orthorhombic Sr₂₃MgSn₄O₃₂ (space group Cmmm) was studied in r2SCANh, where its computed energy gap equals 3.76 eV. Interstitial He in Hf5CN4 (space group R-3m) was studied in DFT (r2SCAN), where its binding energy (BE) of one additional He atom equals -4.23 eV, its volume occupied by a single inserted He atom equals 5.4 Å^3 and its difference in total cell magnetic moment (with minus without one interstitial He atom) equals 0.00 μB. Within hybrid DFT (HSE06), KP (space group P212121) is found to have a computed energy gap of 1.82 eV. rhombohedral Y₆VO₁₂ (space group R3̄) was studied in DFT (r2SCAN), where its magnetic moment equals 0.05 Bohr magnetons per atom.